Simulation summary

With TASK, we obtain for Ga₂CoSe₄ in I4̄2m, No. 121 (biaxially strained by -1.5% in the (001) plane) a net spin moment of 0.00 μ_B/atom. Calculations on AlInSc₂N₄ in R3m, No. 160 (biaxially strained by +0.75% in the (0001) plane) with PBEsol on HSE06 bands + SOC yield an isotropic average of the electron mobility at T = 300 K of 217.5 cm2/V·s, a mean electron mobility in the plane of strain at 300 K of 244.1 cm2/V·s, an electron mobility perpendicular to the strained plane at 300 K of 164.2 cm2/V·s, a directionally averaged hole mobility at 300 K of 124.9 cm2/V·s, a μ_p (∥ strained plane, avg., 300 K) of 67.22 cm2/V·s and a hole mobility μ_h normal to the plane of strain at 300 K of 240.2 cm2/V·s.